First-principles data

crystal	symmetry	method	current spin polarisation (positive for majority spin) [%]	minimum plasma frequency over all directions [eV]	intraband plasma frequency maximised over crystal directions [eV]	ρ × λ [10⁻¹⁶ Ω m²]	ρ × λ (best axis) [10⁻¹⁶ Ω m²]	ρλ along the worst axis [10⁻¹⁶ Ω m²]
Pd5InP	P4/mmm, tetragonal	DFT-r2SCAN	0.00	3.15	3.83	29.9	22.4	36.0